InNbS2 (P-6m2); r2SCAN; mass per unit volume 5.41 g/cm3; energy above the lowest-energy combination of other phases -25 meV per atom; cohesive energy (E_coh) 4.73 eV/atom; DOS at the Fermi level 0.38 per eV per atom
Mg5Bi2Sb8 (I4122); r²SCAN+rVV10; V/N 31.1 Å³/atom